formula	symmetry	case	method	result
MnAu2Sn6	Immm	(001) surface, 7.1 Å film	r²SCAN	density of states N(E) averaged over approximately E_F ± 0.2 eV 0.580 states/eV per atom; spin polarisation in the vicinity of the Fermi level -22.94 %; highest spin magnetic moment among all atomic sites 3.288 μ_B
GaIn2Sr4 (10-11)	R-3m	t_film = 9.5 Å	BEEF-vdW	density of states N(E) averaged over approximately E_F ± 0.2 eV 1.326 states/eV per atom
LaCoPdSb2	P4/nmm	(110) surface, 6.8 Å film	PBEsol	density of states N(E) averaged over approximately E_F ± 0.2 eV 0.842 states/eV per atom
Hf2InZn	P4/mmm	-	HISS	density of states N(E) averaged over approximately E_F ± 0.2 eV 0.657 states/eV per atom